compound  space group  case  theory  remark  result
Ni3Rb2S4  Fmmm  -  DFT (r2SCAN)  -  rms displacement u_rms of S along [100] at T = 298 K 0.114 Å; b-axis RMS displacement of S at 298 K 0.114 Å; S c-axis RMS displacement at 298 K 0.128 Å
Cr2Ta  Fd-3m  -  PBEsol with spin–orbit coupling  -  dimensionless electron–phonon coupling (EPC) strength λ 0.78; relative contribution of the three lowest phonon branches to λ 18 %; Tc 8.4 K; anisotropic Tc 9.1 K; critical temperature Tc estimated with McMillan's equation 8.9 K; Allen–Dynes Tc 9.3 K
SnGeVO6  P42nm  T = 600 K  r2SCAN+U  -  phonon frequency below which 50% of the heat is carried 93 cm⁻¹; phonon frequency below which 90% of the heat is carried 264 cm⁻¹
SnZnAsP  I212121  hole carriers  HSE06 with spin–orbit coupling  -  highest power factor normalised by the relaxation time at room temperature 9.7 ×10¹⁰ W/(m K² s); highest power factor normalised by the relaxation time at 600 K 34 ×10¹⁰ W/(m K² s); highest power factor normalised by the relaxation time at 900 K 65 ×10¹⁰ W/(m K² s)
CsVP2S7  C2  -  DFT (r2SCAN)  -  max. phonon frequency 625 cm⁻¹; highest zone-centre LO frequency 618 cm⁻¹; mean phonon frequency 249 cm⁻¹; Debye temperature θD from the average phonon frequency 478 K; largest phonon band gap 62 cm⁻¹; ZPE 46.4 meV/atom
SnMgNd2O6  P21/c  -  DFT (r2SCAN)  -  average frequency weighted by the Nd partial VDOS 138 cm⁻¹; average frequency weighted by the Mg partial VDOS 333 cm⁻¹; average frequency weighted by the Sn partial VDOS 224 cm⁻¹; average frequency weighted by the O partial VDOS 413 cm⁻¹
SnAlAgSe4  I-4  electron transport  HSE06 with spin–orbit coupling  -  Seebeck coefficient at room temperature and a carrier concentration of 1e+18 cm⁻³ -298 uV/K; Seebeck coefficient at room temperature and a carrier concentration of 1e+19 cm⁻³ -124 uV/K; Seebeck coefficient at room temperature and a carrier concentration of 1e+20 cm⁻³ -35 uV/K
NbFeSr2O6  P21/c  -  r2SCAN+U  -  volume per atom 12.5 Å³/atom
Sc2Se3  R-3m  at 300 K  r2SCAN+rVV10  -  median phonon MFP for thermal transport 29 nm; thermal-conductivity-weighted median phonon group velocity 2.3 km/s; median relaxation time of heat-carrying phonons 12 ps
Ag2Sr5O8  I4/mmm  T = 600 K  DFT (r2SCAN)  -  phononic part of the thermal conductivity for heat flow along the crystallographic a axis 2.4 W m⁻¹ K⁻¹; lattice thermal conductivity κl in the b direction 2.4 W m⁻¹ K⁻¹; κL along c 2.6 W m⁻¹ K⁻¹
ScBaSe2F  P4/mmm  electron transport  HSE06 with spin–orbit coupling  -  Seebeck coefficient at 900 K and a carrier concentration of 1e+18 cm⁻³ -561 uV/K; Seebeck coefficient at 900 K and a carrier concentration of 1e+19 cm⁻³ -364 uV/K; Seebeck coefficient at 900 K and a carrier concentration of 1e+20 cm⁻³ -182 uV/K
Sr3GeTe4  Pmn21  -  r2SCAN+rVV10  -  vibrational free energy at 50 K 16 meV/atom; vibrational free energy at 100 K 8 meV/atom; vibrational free energy at 200 K -23 meV/atom; vibrational free energy at 298 K -65 meV/atom; vibrational free energy at 600 K -241 meV/atom; vibrational free energy at 1000 K -535 meV/atom
RhAgCaF6  P42nm  -  DFT (r2SCAN)  signs depend on the cell's orientation  electro-optical coefficient r13 5.87 pm/V; electro-optical coefficient r51 5.56 pm/V; electro-optical coefficient r33 -0.81 pm/V
GeIrTe  P21/c  electron transport  r2SCAN with spin–orbit coupling  The undoped crystal's own electrons and holes change the coefficient by 10 μV/K or more up to 10¹⁸ per cm³ at 900 K, and the second set's often at heavier doping and lower temperature too. Those values hang on the gap, and on giving electrons and holes the same relaxation time. r2SCAN usually makes a gap too narrow. HSE06 gives these bands a gap of 1.32 eV  Seebeck coefficient at 900 K and a carrier concentration of 1e+18 cm⁻³ -366 uV/K; Seebeck coefficient at 900 K and a carrier concentration of 1e+19 cm⁻³ -538 uV/K; Seebeck coefficient at 900 K and a carrier concentration of 1e+20 cm⁻³ -352 uV/K; Seebeck coefficient at 900 K and a carrier concentration of 1e+21 cm⁻³ -177 uV/K
V2Sr2O7  P-1  -  DFT (r2SCAN)  -  highest longitudinal-optic (LO) polar mode frequency 987 cm⁻¹
ordered ZnSe0.5S0.5  P-4m2  -  DFT (r2SCAN)  -  maximum e33 over all directions 0.07 C/m2; maximum longitudinal piezoelectric strain constant 0.7 pC/N; maximum piezoelectric strain constant in shear 1.3 pC/N; absolute value of the hydrostatic piezoelectric charge coefficient 0.0 pC/N; maximum longitudinal piezoelectric voltage coefficient g33* 9.4 mV m/N; square of the maximum thickness-mode electromechanical coupling factor 0.0 %